DFT results

formula & case & theory & remark & harmonic vibrational frequency of the band's lowest mode [cm-1] & ω$_{harm}$ (highest mode of the band) [cm-1] & harmonic IR band position for out-of-plane polarization [cm-1] & harmonic wavenumber ν̃ probed by an in-plane electric field [cm-1] \\
\hline
α-cristobalite SiO2(101) with 4.9 single silanols per nm² & band of the bend of OH bonded to Si (mixed with the Si-O stretch of OH bonded to Si; motion of the slab's own bonds; 5 modes per cell) at the reacting site after the step O-SiMe3* + BCl3 → O-BCl2* + SiMe3Cl (earlier: SiMe3(NMe2) binds at O-H and loses NMe2 as HNMe2), 1.6 nm² cell & r2SCAN+rVV10 & such values missed their lab check in r2SCAN+rVV10; the product may have lower forms & 847 & 914 & 907 & 869 \\